Au3PS4 (space group P-43m) by MS2 => N(E) within ~0.2 eV of E_F 0.089 states/eV per atom
V5Ge (space group Cmmm), constrained to the Nb5Ge lattice by r²SCAN => N(E) within ~0.2 eV of E_F 1.153 states/eV per atom, free-carrier plasma energy averaged over all directions 2.448 eV, ⟨ρλ⟩ (orientational average) 17.98 10⁻¹⁶ Ω m²